| Compound | Space group | System | Theory | Result |
|---|---|---|---|---|
| Os2FeZrB2 | Cmmm | moments aligned ↑↑↓ | DFT (PBEsol) | total magnetic moment per atom 0.10 Bohr magnetons per atom |
| Ni5Pd2Co5 | C2/m | ε_biax = -3% in the (010) plane | r2SCAN meta-GGA | a 10.21 Å; unit-cell edge length b 3.757 Å; unit-cell edge length c 7.764 Å; density 9.954 g/cc; mean distance to the closest neighbouring atom 2.376 Å; shortest Ni–neighbor distance in the first coordination shell 2.328 Å |
| WS3 | Pbcn | at 1 GPa | r2SCAN+D3(BJ) | hole effective mass mh* harmonically averaged over directions 1.537 m0 |
| VW2S3Se3 | Cm | - | r2SCAN+D3(BJ) | shortest W–neighbor distance in the first coordination shell 2.377 Å; first-shell W bond distance (max.) 2.533 Å |